Relaxed structures from a DFT study of these cases:
- an N vacancy with added 2 H near the interface of Si3N4 on the polar faces of Al0.25Ga0.75N
- an N vacancy near the interface of Si3N4 on the polar faces of Al0.25Ga0.75N

They can include metastable forms and reference structures, such as a clean host or a free molecule. Learned potentials proposed many of the starting structures, and made any amorphous part.

A periodic cell (Al20Ga55H23N145Si50, charge +5), relaxed in r2SCAN:
293
Lattice="11.4786 0 0 -0.4415 11.4701 0 -0.3003 -0.2072 23.7841" pbc="T T T"
H 7.331 10.285 0.032
N 10.196 1.194 0.483
N 0.038 6.631 0.565
N 9.17 4.404 0.691
N 6.995 1.981 0.782
N 3.838 2.718 0.836
N 6.089 5.028 0.77
N 10.57 9.678 0.837
N 4.303 11.093 0.771
N 0.745 3.518 0.859
N 8.31 7.37 0.942
N 5.253 8.047 0.922
N 2.133 8.897 0.853
N 1.642 0.417 0.956
N 3.104 5.805 0.965
N 7.479 10.417 1.021
Ga 8.741 2.496 1.25
Al 9.259 10.964 1.329
Ga 6.546 0.276 1.414
Ga 3.364 0.898 1.444
Al 0.408 1.674 1.364
Ga 5.695 3.187 1.401
Ga 10.948 4.869 1.417
Ga 1.799 7.052 1.384
Ga 10.143 7.861 1.353
Al 0.849 10.187 1.42
Ga 2.583 4.097 1.464
Ga 7.836 5.572 1.455
Al 4.768 6.274 1.456
Ga 3.911 9.336 1.494
Ga 6.993 8.629 1.561
N 0.371 1.753 3.283
N 8.805 2.514 3.261
N 10.979 4.846 3.332
N 10.117 7.843 3.319
N 0.875 10.077 3.34
N 9.245 10.936 3.251
N 6.545 0.206 3.373
N 3.508 0.956 3.392
N 5.679 3.321 3.363
N 2.592 4.052 3.416
N 7.842 5.547 3.386
N 4.842 6.329 3.385
N 1.75 7.113 3.391
N 3.915 9.324 3.428
N 6.967 8.612 3.476
Ga 1.701 0.447 3.904
Ga 10.112 1.244 3.937
Ga 7.014 2.013 3.918
Ga 9.217 4.283 3.947
Al 3.06 5.827 3.911
Ga 10.564 9.65 3.929
Ga 3.922 2.753 3.979
Ga 0.822 3.515 3.957
Al 6.104 5.055 3.971
Ga -0.015 6.609 3.991
Ga 8.349 7.341 3.981
Al 5.231 8.079 4.011
Al 2.157 8.859 3.99
Ga 7.471 10.437 3.96
Ga 4.364 11.146 4.023
N 1.722 0.463 5.897
N 10.123 1.23 5.905
N 7.019 1.96 5.909
N 3.927 2.749 5.938
N 0.804 3.539 5.93
N 9.281 4.297 5.915
N 6.136 5.039 5.872
N 3.027 5.841 5.858
N 8.363 7.359 5.95
N 5.216 8.13 5.91
N 2.192 8.855 5.91
N 10.561 9.65 5.91
N 7.446 10.458 5.933
N -0.004 6.56 5.973
N 4.398 11.134 5.995
Al 6.574 0.221 6.513
Ga 3.482 0.965 6.537
Ga 0.413 1.734 6.535
Ga 8.787 2.498 6.499
Ga 5.701 3.253 6.514
Ga 2.6 4.045 6.492
Al 11.013 4.793 6.5
Ga 7.903 5.543 6.476
Ga 4.804 6.314 6.488
Al 1.757 7.097 6.468
Ga 10.145 7.872 6.513
Ga 6.998 8.652 6.476
Al 3.921 9.375 6.503
Ga 0.866 10.153 6.513
Ga 9.232 10.926 6.513
N 6.577 0.226 8.443
N 11.039 4.782 8.424
N 7.873 5.539 8.45
N 1.776 7.099 8.39
N 3.954 9.34 8.419
N 3.459 1 8.533
N 0.453 1.69 8.538
N 8.798 2.505 8.47
N 5.675 3.279 8.504
N 2.652 3.999 8.483
N 4.872 6.309 8.479
N 10.148 7.906 8.545
N 6.974 8.634 8.466
N 0.885 10.199 8.532
N 9.239 10.928 8.499
Ga 8.322 7.346 8.925
Ga 9.257 4.299 9.003
Al 6.146 5.022 9.018
Ga 3.074 5.797 9.034
Ga 0.029 6.571 8.955
Al 5.241 8.087 8.976
Ga 7.46 10.428 9.049
Ga 4.353 11.149 9.025
Al 1.761 0.461 9.148
Ga 10.126 1.245 9.096
Ga 7.026 2.003 9.082
Al 3.945 2.751 9.064
Ga 0.888 3.496 9.087
Ga 2.191 8.871 9.067
Ga 10.598 9.736 9.091
N 8.373 7.371 10.919
N 5.236 8.082 10.9
N 3.959 2.759 10.998
N 9.293 4.324 10.971
N 6.195 5.009 10.953
N 3.017 5.827 11.018
N 0.045 6.644 10.974
N 4.319 11.064 11
N 1.742 0.445 11.123
N 10.114 1.29 11.061
N 7.104 1.989 11.091
N 0.867 3.478 11.119
N 2.219 8.822 11.083
N 7.47 10.407 11.06
Ga 10.151 7.915 11.191
N 10.578 9.742 11.307
Ga 7.003 8.599 11.385
Ga 11.07 4.857 11.507
Ga 7.946 5.587 11.474
Ga 4.834 6.266 11.492
Al 3.97 9.297 11.54
Ga 6.515 0.182 11.594
Ga 3.541 0.97 11.634
Al 0.391 1.696 11.647
Al 8.854 2.584 11.586
Ga 5.729 3.23 11.613
Al 1.755 7.089 11.559
Ga 2.644 4.026 11.696
Ga 9.15 11.053 11.768
Ga 0.974 10.118 11.854
H 0.256 1.482 13.223
H 3.97 1.192 13.327
N 6.108 -0.044 13.426
N 9.058 3.006 13.397
N 8.384 5.859 13.428
N 5.004 6.105 13.439
N 6.912 8.224 13.425
N 11.083 5.163 13.547
N 2.891 4.318 13.623
H 2.478 6.172 13.608
N 1.805 6.987 13.588
N 4.116 8.785 13.556
N 5.548 3.184 13.69
N 9.014 0.049 13.825
H 0.089 4.269 13.782
H 6.947 9.166 13.82
N 1.471 9.686 13.829
H 4.421 9.728 13.884
H 6.508 3.392 13.983
Si 9.374 4.579 13.972
Si 5.34 7.594 14.091
Si 4.529 4.624 14.175
Si 8.1 7.244 14.218
Si 5.435 1.311 14.351
H 0.405 2.438 14.354
Si 2.529 8.451 14.356
H 9.307 11.038 14.39
Si 6.951 11.336 14.533
Si 8.825 1.788 14.581
Si 0.616 6.208 14.664
N 0.542 3.207 15.031
Si 2.157 3.716 15.049
N 7.204 1.499 15.088
Si 0.855 10.516 15.139
N 1.509 0.714 15.361
N 3.372 2.66 15.629
N 9.289 4.347 15.625
N 10.645 10.571 15.575
N 8.537 7.946 15.668
N 4.619 0.404 15.753
N 10.048 1.784 15.823
N 5.739 7.671 15.758
N 6.601 10.208 15.751
N 4.587 4.855 15.889
N -0.332 6.79 15.936
N 1.726 5.305 15.965
N 2.86 7.994 15.991
Si 10.626 3.368 16.096
Si -0.133 0.744 16.163
Si 2.993 1.108 16.15
H 9.141 5.099 16.289
Si 7.05 8.674 16.347
Si 4.428 3.366 16.825
Si 9.858 7.604 16.805
Si 4.404 7.922 16.795
N 1.295 9.944 16.763
Si 5.25 10.882 16.794
H 6.337 2.163 16.911
Si 3.325 5.466 16.942
Si 0.396 5.661 17.175
Si -0.344 10.178 17.218
N 4.257 9.558 17.388
N 11.083 4.131 17.531
Si 2.522 9.142 17.535
N 5.583 2.396 17.565
H 6.84 6.042 17.653
N 2.522 1.371 17.762
N 10.31 8.898 17.838
N -0.141 0.294 17.885
N 3.227 4.047 17.894
N 9.417 6.412 17.927
N 3.985 6.686 17.929
N 6.824 0.144 18.011
N 7.108 8.785 18.017
H 2.025 0.619 18.22
N 0.61 6.711 18.5
H 8.691 2.106 18.609
Si 7.924 5.976 18.652
Si 2.576 2.745 18.782
Si 7.352 10.397 18.762
Si 5.849 1.3 19.003
N 9.624 2.171 19.004
Si 10.032 3.839 19
N 8.344 4.413 19.193
N 2.089 8.832 19.224
Si 10.358 0.666 19.327
Si 10.549 6.501 19.295
N 8.964 10.665 19.368
Si 6.492 8.126 19.603
Si 10.085 9.293 19.556
Si 4.255 6.258 19.688
N 4.931 -0.058 19.771
N 1.248 3.018 19.848
N 3.803 2.33 19.888
Si 1.605 7.258 19.881
N 5.394 4.891 19.952
N 10.908 4.962 19.963
N 7.49 6.852 20.086
N 4.872 7.915 20.087
N 6.375 2.476 20.21
N 2.562 5.846 20.161
N 9.869 7.761 20.193
N 6.608 9.764 20.169
N 2.117 0.33 20.346
Si 7.094 4.032 20.303
Si 1.11 4.639 20.526
N -0.044 9.883 20.48
Si 1.702 10.076 20.469
Si 3.747 0.772 20.624
Si 4.867 3.379 20.601
Si 4.749 9.752 20.663
Si 1.101 1.584 20.946
N 10.973 0.911 21.025
H -0.404 10.696 21.005
N 0.683 7.36 21.439
Si 8.667 7.359 21.36
H 0.155 8.233 21.406
N 3.115 9.881 21.534
Si 7.227 10.108 21.786
N 8.344 0.286 22.02
N 7.331 4.321 22.026
N 4.484 3.659 22.248
N 0.756 4.828 22.216
N 9.53 6.025 22.232
N 8.163 8.745 22.165
N 5.501 10.162 22.247
N 4.06 0.963 22.296
H 7.542 0.834 22.358
Si 9.784 1.248 22.412
N 1.656 2.299 22.408
N 10.095 3.028 22.381
H 5.456 6.134 22.374
Si -0.181 6.238 22.55
Si 8.941 4.394 22.705
Si 5.748 4.751 22.808
Si 4.031 10.851 22.813
Si 3.413 2.421 22.907
Si 0.352 3.342 22.927
H 1.908 8.67 23.615
H 10.228 9.451 23.596
H 7.947 7.316 23.716
H 4.989 7.897 23.685

A periodic cell (Al20Ga55H23N145Si50, charge +3), relaxed in r2SCAN:
293
Lattice="11.4786 0 0 -0.4415 11.4701 0 -0.3003 -0.2072 23.7841" pbc="T T T"
H 7.314 10.296 0.018
N 10.196 1.189 0.479
N 0.039 6.624 0.554
N 9.171 4.399 0.683
N 6.994 1.976 0.779
N 3.838 2.71 0.832
N 6.09 5.022 0.766
N 2.129 8.893 0.845
N 10.567 9.674 0.828
N 4.305 11.082 0.76
N 1.639 0.412 0.945
N 0.747 3.511 0.851
N 3.102 5.799 0.946
N 8.308 7.365 0.929
N 5.248 8.039 0.915
N 7.475 10.414 1.007
Ga 8.74 2.491 1.254
Ga 10.141 7.855 1.348
Al 9.255 10.959 1.326
Ga 6.544 0.271 1.417
Ga 3.361 0.89 1.442
Al 0.407 1.669 1.367
Ga 5.694 3.182 1.404
Ga 10.949 4.863 1.414
Ga 1.798 7.045 1.384
Al 0.845 10.183 1.419
Ga 2.583 4.093 1.464
Ga 7.837 5.567 1.454
Al 4.763 6.267 1.455
Ga 3.906 9.331 1.493
Ga 6.989 8.626 1.552
N 9.238 10.934 3.242
N 0.366 1.75 3.283
N 8.8 2.512 3.261
N 10.972 4.842 3.324
N 10.111 7.839 3.306
N 0.87 10.074 3.332
N 6.538 0.202 3.369
N 3.499 0.952 3.388
N 5.671 3.318 3.361
N 2.583 4.053 3.413
N 7.835 5.543 3.378
N 4.831 6.325 3.38
N 1.744 7.11 3.381
N 3.905 9.32 3.423
N 6.958 8.61 3.462
Ga 1.693 0.44 3.921
Ga 10.106 1.237 3.947
Ga 7.007 2.009 3.927
Al 3.049 5.827 3.928
Ga 10.558 9.647 3.935
Ga 3.912 2.751 3.986
Ga 0.812 3.514 3.971
Ga 9.212 4.283 3.959
Al 6.097 5.054 3.977
Ga -0.022 6.607 3.997
Ga 8.342 7.339 3.982
Al 5.224 8.077 4.013
Al 2.146 8.854 4
Ga 7.466 10.432 3.968
Ga 4.355 11.141 4.029
N 1.706 0.456 5.904
N 10.112 1.225 5.908
N 7.007 1.958 5.907
N 3.911 2.75 5.936
N 0.788 3.545 5.936
N 9.272 4.301 5.92
N 6.124 5.042 5.871
N 3.008 5.846 5.864
N 8.352 7.357 5.929
N 5.204 8.129 5.9
N 2.174 8.851 5.913
N 10.552 9.65 5.894
N 7.44 10.456 5.93
N -0.016 6.56 5.956
N 4.385 11.13 5.99
Al 6.564 0.216 6.521
Ga 3.467 0.962 6.55
Ga 8.778 2.499 6.509
Ga 5.687 3.254 6.522
Ga 2.585 4.05 6.514
Al 11.003 4.81 6.529
Ga 7.892 5.554 6.496
Ga 4.787 6.319 6.504
Al 1.73 7.096 6.501
Ga 10.133 7.873 6.529
Ga 6.99 8.645 6.49
Al 3.905 9.367 6.515
Ga 9.23 10.913 6.542
Ga 0.401 1.736 6.552
Ga 0.843 10.144 6.553
N 6.559 0.224 8.437
N 11.023 4.812 8.449
N 1.731 7.099 8.413
N 3.937 9.332 8.417
N 3.439 1 8.528
N 0.439 1.7 8.54
N 8.784 2.507 8.469
N 5.656 3.28 8.497
N 2.634 4.007 8.491
N 7.856 5.55 8.457
N 4.845 6.313 8.478
N 10.127 7.915 8.49
N 6.963 8.629 8.45
N 9.24 10.911 8.513
N 0.856 10.189 8.553
Ga 9.241 4.307 9.014
Al 6.122 5.029 9.021
Ga 8.338 7.372 8.981
Al 5.237 8.09 8.999
Ga 4.332 11.14 9.034
Ga 10.112 1.236 9.099
Ga 7.009 2.001 9.085
Al 3.923 2.753 9.075
Ga 0.865 3.514 9.109
Ga 3.041 5.816 9.07
Ga -0.032 6.628 9.066
Ga 2.174 8.863 9.109
Ga 7.448 10.416 9.056
Al 1.739 0.455 9.16
Ga 10.574 9.679 9.204
N 6.16 5 10.941
N 8.354 7.384 10.913
N 5.223 8.086 10.899
N 3.935 2.76 10.995
N 9.264 4.325 10.982
N 2.992 5.844 11.037
N -0.024 6.697 11.046
N 7.454 10.418 11.031
N 4.292 11.059 10.993
N 1.724 0.458 11.118
N 10.097 1.303 11.057
N 7.082 1.99 11.083
N 0.841 3.495 11.132
N 2.21 8.814 11.101
N 10.569 9.738 11.3
Ga 7.91 5.606 11.419
Ga 11.044 4.891 11.52
Ga 4.813 6.28 11.526
Ga 6.979 8.615 11.493
Ga 6.495 0.172 11.57
Al 0.375 1.705 11.647
Al 8.829 2.585 11.586
Ga 5.702 3.226 11.612
Al 3.962 9.284 11.576
Ga 3.522 0.97 11.653
Ga 2.627 4.048 11.715
Al 1.713 7.087 11.675
Ga 9.144 11.044 11.729
Ga 10.058 7.916 11.754
Ga 0.973 10.122 11.863
H 0.233 1.473 13.224
H 3.932 1.188 13.323
N 6.068 -0.051 13.394
N 9.016 2.989 13.408
N 5.104 6.09 13.45
N 7.003 8.282 13.406
N 10.992 5.182 13.549
N 8.218 5.825 13.539
N 2.915 4.26 13.613
N 1.639 7.122 13.583
N 4.162 8.733 13.559
N 5.543 3.165 13.694
Si 8.543 7.603 13.74
N 9.001 0.035 13.791
H 0.001 4.291 13.799
N 1.614 9.804 13.821
H 7.269 5.619 13.874
H 4.431 9.682 13.886
H 6.51 3.352 13.975
Si 9.328 4.561 13.989
Si 5.537 7.627 14.035
Si 4.523 4.645 14.16
Si 5.451 1.299 14.35
H 0.399 2.458 14.324
Si 2.536 8.408 14.313
H 9.311 11.034 14.322
Si 6.926 11.244 14.461
Si 8.799 1.742 14.569
Si 0.627 6.268 14.589
N 0.531 3.229 15.003
Si 2.159 3.729 15.03
N 7.191 1.432 15.063
Si 0.912 10.534 15.125
N 1.487 0.735 15.385
H 9.182 9.111 15.409
N 9.261 4.311 15.644
N 8.709 8.191 15.591
N 10.678 10.525 15.579
N 3.353 2.662 15.655
N 4.619 0.408 15.762
N 10.045 1.757 15.805
N 5.814 7.626 15.755
N 6.599 10.218 15.763
N 4.602 4.842 15.885
N -0.31 6.744 15.946
N 1.762 5.289 15.982
N 2.893 7.989 15.989
Si 10.622 3.349 16.076
Si -0.141 0.722 16.154
Si 2.992 1.111 16.158
H 9.152 5.086 16.288
Si 7.066 8.675 16.286
Si 4.436 3.361 16.817
Si 9.936 7.589 16.814
Si 4.457 7.901 16.751
N 1.36 9.973 16.76
Si 5.269 10.878 16.78
H 6.335 2.139 16.896
Si 3.339 5.462 16.925
Si 0.433 5.629 17.145
Si -0.267 10.171 17.231
N 4.305 9.537 17.384
N 11.085 4.11 17.517
Si 2.574 9.11 17.494
N 5.598 2.392 17.564
H 6.826 6.025 17.652
N 2.544 1.361 17.779
N -0.128 0.282 17.881
N 3.261 4.051 17.913
N 9.4 6.418 17.905
N 4.015 6.679 17.914
N 10.392 8.884 17.851
N 6.851 0.145 18.014
N 7.149 8.774 17.981
H 2.067 0.606 18.249
N 0.616 6.673 18.495
H 8.706 2.079 18.569
Si 7.919 5.967 18.637
Si 7.375 10.38 18.736
Si 2.593 2.748 18.776
Si 5.878 1.292 18.991
N 9.625 2.153 18.999
Si 10.037 3.822 18.976
N 8.348 4.405 19.179
N 2.1 8.816 19.201
Si 10.37 0.651 19.318
Si 10.551 6.478 19.273
N 8.985 10.644 19.362
Si 6.506 8.121 19.562
Si 10.112 9.279 19.55
Si 4.267 6.253 19.659
N 4.946 -0.058 19.765
N 1.253 3.011 19.839
N 3.796 2.332 19.908
Si 1.613 7.244 19.858
N 5.407 4.885 19.955
N 10.9 4.943 19.955
N 7.497 6.846 20.072
N 4.89 7.91 20.071
N 6.624 9.753 20.146
N 6.382 2.47 20.209
N 2.575 5.84 20.153
N 9.882 7.744 20.179
N 2.13 0.316 20.346
Si 7.098 4.029 20.293
Si 1.112 4.631 20.509
N -0.024 9.868 20.486
Si 1.723 10.058 20.45
Si 3.76 0.768 20.616
Si 4.875 3.374 20.599
Si 4.768 9.742 20.642
Si 1.114 1.576 20.934
N 10.984 0.904 21.018
H -0.381 10.68 21.012
Si 8.675 7.349 21.34
N 0.694 7.347 21.431
H 0.17 8.222 21.398
N 3.135 9.867 21.519
Si 7.243 10.094 21.764
N 8.357 0.275 22.007
N 7.338 4.314 22.02
N 8.181 8.737 22.15
N 4.496 3.649 22.25
N 0.758 4.818 22.203
N 9.535 6.017 22.223
N 5.518 10.154 22.231
H 7.553 0.819 22.346
N 4.069 0.951 22.292
Si 9.793 1.24 22.404
N 1.664 2.291 22.4
N 10.1 3.02 22.377
H 5.467 6.127 22.37
Si -0.175 6.231 22.539
Si 8.947 4.387 22.698
Si 5.756 4.744 22.804
Si 4.045 10.837 22.8
Si 3.421 2.411 22.901
Si 0.359 3.333 22.918
H 1.903 8.664 23.608
H 10.223 9.446 23.588
H 7.947 7.307 23.703
H 4.979 7.887 23.678

A periodic cell (Al20Ga55H23N145Si50, charge +3), relaxed in HSE06:
293
Lattice="11.4786 0 0 -0.4415 11.4701 0 -0.3003 -0.2072 23.7841" pbc="T T T"
H 7.313 10.312 0.025
N 10.194 1.199 0.478
N 0.035 6.633 0.537
N 9.17 4.409 0.681
N 6.99 1.982 0.803
N 3.832 2.715 0.834
N 0.746 3.523 0.842
N 6.087 5.028 0.766
N 10.563 9.682 0.837
N 4.304 11.078 0.77
N 8.307 7.374 0.927
N 5.245 8.044 0.923
N 2.123 8.902 0.853
N 1.636 0.418 0.965
N 3.097 5.808 0.973
N 7.473 10.42 1.014
Ga 8.74 2.5 1.247
Ga 10.139 7.862 1.341
Al 9.253 10.969 1.328
Ga 6.54 0.275 1.42
Ga 3.363 0.894 1.439
Al 0.405 1.679 1.36
Ga 5.687 3.192 1.4
Ga 10.949 4.873 1.399
Ga 7.832 5.576 1.445
Ga 1.787 7.054 1.377
Al 0.839 10.191 1.429
Ga 2.578 4.095 1.459
Al 4.763 6.272 1.457
Ga 3.902 9.331 1.497
Ga 6.988 8.631 1.552
N 9.231 10.941 3.248
N 0.359 1.76 3.278
N 8.795 2.519 3.258
N 10.966 4.851 3.316
N 10.105 7.845 3.307
N 0.862 10.08 3.341
N 6.531 0.208 3.374
N 3.497 0.959 3.388
N 5.665 3.325 3.361
N 2.577 4.056 3.409
N 7.83 5.551 3.374
N 4.83 6.332 3.381
N 1.734 7.117 3.381
N 3.901 9.326 3.426
N 6.954 8.616 3.465
Ga 1.69 0.453 3.906
Ga 10.101 1.248 3.938
Ga 7.001 2.016 3.918
Ga 9.205 4.289 3.946
Al 3.045 5.832 3.908
Ga 10.55 9.651 3.931
Ga 3.907 2.758 3.982
Ga 0.807 3.523 3.958
Al 6.092 5.058 3.971
Ga -0.03 6.612 3.991
Ga 8.334 7.344 3.978
Al 5.218 8.082 4.01
Al 2.143 8.859 3.993
Ga 7.456 10.44 3.963
Ga 4.349 11.147 4.028
N 3.006 5.846 5.85
N 1.7 0.468 5.894
N 10.105 1.235 5.901
N 6.997 1.964 5.903
N 3.902 2.756 5.934
N 0.783 3.547 5.924
N 9.259 4.304 5.91
N 6.116 5.046 5.868
N 8.343 7.365 5.934
N 5.197 8.134 5.899
N 2.171 8.859 5.904
N 10.541 9.655 5.899
N 7.429 10.462 5.927
N -0.025 6.565 5.96
N 4.375 11.136 5.989
Al 6.553 0.222 6.516
Ga 3.46 0.97 6.546
Ga 0.394 1.743 6.544
Ga 8.767 2.502 6.499
Ga 5.675 3.258 6.516
Ga 2.577 4.056 6.504
Al 10.993 4.802 6.506
Ga 7.881 5.556 6.483
Ga 4.78 6.324 6.494
Al 1.736 7.1 6.474
Ga 10.122 7.879 6.522
Ga 6.977 8.655 6.482
Al 3.901 9.374 6.509
Ga 0.844 10.157 6.525
Ga 9.214 10.928 6.524
N 6.547 0.226 8.435
N 11.009 4.792 8.42
N 7.841 5.554 8.448
N 1.747 7.104 8.382
N 6.948 8.639 8.449
N 3.929 9.339 8.414
N 3.432 1.008 8.524
N 0.427 1.706 8.537
N 8.768 2.509 8.46
N 5.642 3.284 8.491
N 2.621 4.015 8.486
N 4.839 6.32 8.472
N 10.118 7.916 8.516
N 0.859 10.204 8.525
N 9.217 10.929 8.498
Ga 9.224 4.306 8.998
Al 6.107 5.03 9.017
Ga -0.004 6.59 8.973
Ga 8.298 7.369 8.953
Al 5.223 8.095 9.001
Ga 4.32 11.147 9.036
Ga 10.099 1.249 9.095
Ga 6.991 2.004 9.076
Al 3.908 2.761 9.078
Ga 0.859 3.516 9.112
Ga 3.043 5.817 9.065
Ga 2.165 8.871 9.086
Ga 10.576 9.732 9.127
Ga 7.431 10.424 9.06
Al 1.734 0.468 9.155
N 6.146 5.003 10.936
N 0.011 6.649 10.947
N 8.341 7.391 10.921
N 5.214 8.089 10.906
N 3.914 2.771 10.995
N 9.235 4.324 10.955
N 2.989 5.85 11.035
N 7.439 10.418 11.039
N 4.274 11.059 10.992
N 1.704 0.461 11.104
N 10.081 1.303 11.055
N 7.057 1.987 11.07
N 0.831 3.507 11.141
N 2.183 8.822 11.077
Ga 10.118 7.911 11.29
N 10.558 9.751 11.268
Ga 7.892 5.605 11.422
Ga 11.004 4.873 11.533
Ga 4.806 6.279 11.535
Ga 6.962 8.624 11.522
Ga 6.472 0.174 11.581
Al 0.364 1.713 11.638
Al 8.802 2.585 11.567
Ga 5.68 3.223 11.608
Al 1.709 7.091 11.635
Al 3.934 9.284 11.566
Ga 3.502 0.975 11.675
Ga 2.621 4.059 11.742
Ga 9.12 11.051 11.745
Ga 0.963 10.136 11.862
H 0.234 1.493 13.219
H 3.834 1.163 13.297
H 9.581 7.945 13.349
N 6.067 -0.024 13.41
N 8.962 2.995 13.387
N 10.73 5.361 13.431
N 6.902 8.307 13.427
N 8.059 5.816 13.496
N 5.102 6.086 13.458
N 1.476 7.165 13.549
N 2.939 4.313 13.635
N 4.047 8.713 13.55
N 5.545 3.145 13.71
H 7.081 5.609 13.745
N 9 0.027 13.802
N 1.541 9.839 13.823
Si 9.23 4.593 13.929
H 4.304 9.654 13.902
H 6.517 3.33 13.969
Si 8.285 7.532 14.004
H 0.2 4.067 14.105
Si 5.43 7.645 14.054
Si 4.543 4.644 14.197
H 0.495 2.493 14.339
Si 0.171 6.482 14.303
Si 2.417 8.418 14.341
Si 5.506 1.315 14.397
H 9.297 11.018 14.36
Si 8.801 1.74 14.547
Si 6.926 11.219 14.483
N 0.51 3.405 14.842
N 7.212 1.418 15.09
Si 2.215 3.887 15.099
Si 0.87 10.623 15.119
N 1.458 0.836 15.386
N 9.204 4.369 15.594
N 10.65 10.618 15.551
N 3.332 2.714 15.687
N 8.5 7.925 15.668
N 4.613 0.451 15.757
N 10.077 1.838 15.754
N 5.695 7.663 15.753
N 6.574 10.2 15.779
N 4.65 4.824 15.923
N -0.365 6.775 15.885
N 2.806 8.046 16.004
Si 10.547 3.438 16.055
Si -0.161 0.77 16.174
Si 2.982 1.158 16.158
N 1.889 5.247 16.185
H 9.09 5.151 16.229
Si 7.026 8.629 16.3
N 1.299 10.045 16.744
Si 4.49 3.337 16.84
Si 9.812 7.596 16.763
Si 4.373 7.932 16.763
Si 5.251 10.88 16.787
H 6.381 2.073 16.919
Si 3.403 5.407 17.035
Si 0.478 5.7 17.073
Si -0.349 10.188 17.181
N 4.239 9.574 17.377
N 11.08 4.161 17.466
Si 2.509 9.169 17.469
N 5.641 2.355 17.565
H 6.822 6.037 17.666
N 2.553 1.363 17.788
N 10.317 8.897 17.797
N -0.168 0.302 17.873
N 9.405 6.411 17.909
N 4.026 6.697 17.938
N 6.821 0.131 18.026
N 3.421 4.011 18.019
N 7.09 8.771 17.998
H 2.051 0.612 18.235
N 0.603 6.725 18.446
Si 7.925 5.982 18.641
Si 7.348 10.371 18.736
H 8.648 2.144 18.777
Si 2.65 2.73 18.807
Si 10.045 3.862 18.943
Si 5.862 1.287 19.015
N 9.64 2.192 18.974
N 8.354 4.424 19.196
Si 10.558 6.502 19.238
N 2.086 8.841 19.181
Si 10.35 0.669 19.31
N 8.963 10.66 19.349
Si 10.091 9.289 19.508
Si 6.493 8.122 19.573
Si 4.265 6.27 19.677
N 4.958 -0.074 19.798
N 1.293 3.026 19.839
Si 1.599 7.261 19.811
N 3.837 2.283 19.937
N 10.931 4.966 19.921
N 5.409 4.896 20
N 2.558 5.855 20.127
N 7.491 6.851 20.08
N 4.882 7.919 20.101
N 6.4 2.485 20.211
N 9.875 7.759 20.158
N 6.623 9.751 20.163
N 2.124 0.321 20.35
Si 7.095 4.06 20.3
N -0.04 9.884 20.439
Si 1.707 10.064 20.433
Si 1.124 4.652 20.49
Si 4.891 3.362 20.613
Si 3.759 0.727 20.652
Si 4.768 9.74 20.653
Si 1.114 1.59 20.925
N 10.979 0.918 21.012
H -0.399 10.691 20.967
Si 8.678 7.358 21.325
H 0.139 8.217 21.346
N 0.679 7.354 21.391
N 3.127 9.887 21.513
Si 7.246 10.087 21.77
N 8.363 0.269 22.018
N 7.336 4.328 22.029
N 0.76 4.825 22.188
N 9.538 6.021 22.206
N 8.182 8.732 22.159
N 5.516 10.145 22.246
H 7.557 0.818 22.335
N 4.058 0.941 22.323
N 4.497 3.64 22.259
Si 9.797 1.245 22.4
N 1.659 2.294 22.4
N 10.099 3.026 22.38
H 5.446 6.132 22.382
Si -0.179 6.235 22.508
Si 8.948 4.397 22.694
Si 5.751 4.748 22.799
Si 4.043 10.829 22.809
Si 3.415 2.41 22.902
Si 0.357 3.343 22.906
H 1.892 8.685 23.618
H 10.222 9.46 23.599
H 7.951 7.329 23.703
H 4.977 7.888 23.688
